Computed values

- LiCaAlF6 (P-31c), +2% biaxial strain in the (0001) plane, other dimensions held: PET-OMAD-S (machine-learned potential) energy relative to the unstrained cell 4.363 meV/atom, mean in-plane stress, positive in tension 2.865 GPa
- MgNd (P4/mmm), (001) in-plane biaxial strain of -2%: PET-OMat-S (machine-learned potential) energy relative to the unstrained cell 2.606 meV/atom, mean in-plane stress, positive in tension -0.734 GPa
- LiNbS2 (P-6m2), (0001) in-plane biaxial strain of -1.5%: SevenNet-0 (machine-learned potential) energy relative to the unstrained cell 2.295 meV/atom, mean in-plane stress, positive in tension -1.597 GPa
- NiCrO4 (Cmcm), +1.6% biaxial strain in the (001) plane: PBE (remark: doubtful) energy relative to the unstrained cell 3.525 meV/atom, mean in-plane stress, positive in tension 2.963 GPa
- beta-Si3N4, uniaxial strain ∥ [0001]: +2%: r2SCAN energy relative to the unstrained cell 6.575 meV/atom, uniaxial stress, positive in tension 10.12 GPa
- BiSbS2I2 (Pmn21), +1.5% uniaxial deformation along [100], cell otherwise fixed: LDA energy relative to the unstrained cell 1.373 meV/atom, uniaxial stress, positive in tension 1.021 GPa
- ordered GaTe0.25Se0.5S0.25 (P3m1), (0001) in-plane biaxial strain of -3.6%: LDA energy relative to the unstrained cell 24.32 meV/atom, mean in-plane stress, positive in tension -4.805 GPa
- Mn3Ni2AgP3 (Amm2), (001) in-plane biaxial strain of -1.6%: MACE-MPA-0 (machine-learned potential) energy relative to the unstrained cell 3.349 meV/atom, mean in-plane stress, positive in tension -2.606 GPa
- NbWCo4 (F-43m), +3% uniaxial strain along [001], other dimensions held: MACE-MPA-0 (machine-learned potential) energy relative to the unstrained cell 10.99 meV/atom, uniaxial stress, positive in tension 9.090 GPa
- BiSbSeTe2, 2D sheet, in-plane strain: +4%, biaxial: LDA energy relative to the unstrained cell 24.85 meV/atom, mean in-plane stress, positive in tension 2.972 N/m
- ScInGaAlO6 (R3), (0001) in-plane biaxial strain of +3%: PET-OMAD-S (machine-learned potential) energy relative to the unstrained cell 23.22 meV/atom, mean in-plane stress, positive in tension 11.60 GPa
- Ca2HgSb (Fm-3m), (111) in-plane biaxial strain of +3%: PBEsol (remark: doubtful) energy relative to the unstrained cell 10.22 meV/atom
- ordered GaAs0.625Sb0.375 (Cm), +1.5% uniaxial deformation along [001], cell otherwise fixed: PET-OMAD-S (machine-learned potential) energy relative to the unstrained cell 1.753 meV/atom, uniaxial stress, positive in tension 1.513 GPa
- ordered Si0.125Ge0.875 (Pmm2), (100) in-plane biaxial strain of +1%: PBE energy relative to the unstrained cell 1.917 meV/atom, mean in-plane stress, positive in tension 1.320 GPa
- V2TaTiC4 (P2/c), (100) in-plane biaxial strain of -0.75%: GFN1-xTB (tight binding) (remark: doubtful: it relaxed to a cell whose proportions differ from the given one's by over 8%) energy relative to the unstrained cell 1.630 meV/atom, mean in-plane stress, positive in tension -4.797 GPa
- NaSi2N3 (Cmc21), +3.38% [100]/[001] shear strain: PET-OMAD-S (machine-learned potential) energy relative to the unstrained cell 3.137 meV/atom, shear stress 2.819 GPa
- B1 InN, uniaxial strain ∥ [001]: +0.8%: GFN1-xTB (tight binding) energy relative to the unstrained cell 0.904 meV/atom, uniaxial stress, positive in tension 2.162 GPa
- kesterite Cu2ZnSnSe4 (I-4), +2.25% [110]/[001] shear strain: PET-OMat-S (machine-learned potential) energy relative to the unstrained cell 1.250 meV/atom, shear stress 0.741 GPa
- Ge3C (P3m1), (10-10) in-plane biaxial strain of +2.4%: PET-OMAD-S (machine-learned potential) energy relative to the unstrained cell 10.93 meV/atom, mean in-plane stress, positive in tension 4.115 GPa
- InGa3Al2P6 (P-4m2), (110)-plane biaxial strain: -3%, cell clamped out of plane: PBEsol energy relative to the unstrained cell 23.90 meV/atom, mean in-plane stress, positive in tension -6.341 GPa
- BN (F-43m), +3% uniaxial deformation along [111], cell otherwise fixed: LDA energy relative to the unstrained cell 15.52 meV/atom, uniaxial stress, positive in tension 27.82 GPa
- TiSn2S3Se3, 2D sheet, +1% uniaxial strain along the shortest lattice vector, other dimensions fixed: r2SCAN energy relative to the unstrained cell 0.702 meV/atom, uniaxial stress, positive in tension 0.646 N/m
- ordered Ga0.5Al0.5As0.5Sb0.5 (P3m1), uniaxial strain ∥ [0001]: -1.6%: PET-OMAD-S (machine-learned potential) energy relative to the unstrained cell 2.179 meV/atom, uniaxial stress, positive in tension -1.716 GPa
- 10H-ZnS, (10-10) in-plane biaxial strain of -1.6%: Stillinger-Weber (force field) energy relative to the unstrained cell 3.477 meV/atom, mean in-plane stress, positive in tension -1.904 GPa
- ordered Cd0.5Zn0.5O (R3m), (0001)-plane biaxial strain: +2%, cell clamped out of plane: PBE+D3(BJ) energy relative to the unstrained cell 7.804 meV/atom, mean in-plane stress, positive in tension 4.264 GPa
- ordered In0.25Al0.5Ga0.25P0.25As0.75 (Pm), (001) in-plane biaxial strain of +0.5%: PET-OMAD-S+D3(BJ) (machine-learned potential) energy relative to the unstrained cell 0.491 meV/atom, mean in-plane stress, positive in tension 0.686 GPa
- TaMo2N3 (P-3m1), -0.75% biaxial strain in the (10-10) plane: PET-OMat-S (machine-learned potential) energy relative to the unstrained cell 2.371 meV/atom, mean in-plane stress, positive in tension -4.981 GPa
- W2Mo2S7Se (Cm), +0.5% uniaxial strain along [001]: MACE-MPA-0+D3(BJ) (machine-learned potential) energy relative to the unstrained cell 0.325 meV/atom, uniaxial stress, positive in tension 1.169 GPa
- SiO2 (P6222), +1% uniaxial strain along [1-100]: PBE energy relative to the unstrained cell 0.533 meV/atom, uniaxial stress, positive in tension 1.253 GPa
- ordered WS1.5Se0.5 (P-3m1), (0001)-plane biaxial strain: +2.4%, cell clamped out of plane: PBE+D3(BJ) energy relative to the unstrained cell 17.73 meV/atom, mean in-plane stress, positive in tension 6.258 GPa
- ordered Hf0.25Zr0.75O2 (Pmm2), uniaxial strain ∥ [001]: +2.4%: PET-OMAD-S+D3(BJ) (machine-learned potential) energy relative to the unstrained cell 5.746 meV/atom, uniaxial stress, positive in tension 6.706 GPa
- TiSiO4 (C2), uniaxial strain ∥ [001]: +3%: PBEsol energy relative to the unstrained cell 3.121 meV/atom, uniaxial stress, positive in tension 2.322 GPa